Calculations on Zr$_2$TiAu intermetallic in P4/mmm, no. 123 with AM05 yield a formation energy of -0.30 eV/atom.
With r2SCAN, we obtain for ordered Ga$_{0.6}$In$_{0.4}$P$_{0.8}$Sb$_{0.2}$ in Imm2, no. 44 (remark: without LO-TO splitting) a highest zone-center phonon of 353 cm-1.
Calculations on NbZn$_2$Mg intermetallic in P4/mmm, no. 123 with r2SCAN yield a density of states within about 0.2 eV of the Fermi level of 0.432 states/eV per atom, a mean Fermi velocity of 4.599 10⁵ m/s, a Drude plasma energy (mean over directions) of 4.284 eV, a Drude plasma energy (in the basal plane) of 4.034 eV, a Drude plasma energy (along c) of 4.744 eV and a resistivity times mean free path, ρλ (mean over directions) of 15.06 10⁻¹⁶ Ω m².
Calculations on LiNiBr$_4$ (lithium nickel bromide) in I$\bar{4}$, no. 82 with r2SCAN (remark: not the ground state) yield a lowest optical phonon at the zone centre (negative if imaginary) of 37.71 cm⁻¹.
Calculations on MgBe$_2$As$_2$ (magnesium beryllium arsenide) in P$\bar{3}$m1, no. 164 with PET-OMAD-S (machine-learned potential) yield a shear modulus (Hill average) of 40.03 GPa, a Young's modulus (Hill average) of 102.5 GPa, an elastic constant C11 of 155.8 GPa, an elastic constant C12 of 43.78 GPa, an elastic constant C13 of 45.65 GPa and an elastic constant C33 of 123.0 GPa.
With r²SCAN+D3(BJ), we obtain for RbNa$_2$H$_3$ (rubidium sodium hydride) in Immm, no. 71 a volume of 17.8 Å³/atom.
Calculations on LiCd$_2$GaTe$_4$ (lithium cadmium gallium telluride) in I$\bar{4}$2m, no. 121 (at 6 GPa) with r2SCAN yield a lattice constant a of 6.182 Å, a lattice constant c of 11.99 Å, a density of 5.882 g/cm³, a mean distance to the nearest neighbour of 2.608 Å, a shortest distance from Te to its first shell of neighbours of 2.562 Å and a longest distance from Te to its first shell of neighbours of 2.731 Å.
With HSE06, we obtain for CaHgI2 in R-3m, No. 166 (biaxially strained by +3% in the (11-20) plane) a computed smallest direct gap of 4.204 eV.